Q: What does HSE06 + one-dimensional multiphonon theory give for B on Si's site next to Mg on Si's site in 4H-SiC [P63mc] (on the quasi-cubic site of Si and the quasi-cubic site of Si, net spin 1 μB at charge -2 and 0 μB at charge -3, in a metastable form at charge -3) (remark: the pair isn't bound at some charges; from an extrapolated curve; other routes probably dominate; such values missed their lab check badly, and real capture can be far faster)?
A: The direct NMP hole capture cross section, 300 K, charge state -3 is 3.6e-22 cm², the direct NMP hole capture cross section, 150 K, charge state -3 is 4.4e-22 cm², the direct NMP hole capture cross section, 450 K, charge state -3 is 6.6e-22 cm², the direct multiphonon rate coefficient for hole capture at T = 300 K into the defect with initial charge q = -3 is 3.3e-15 cm³/s and the thermal activation energy of σ_p near 300 K, hole capture by the defect in charge state -3 is 0.02 eV.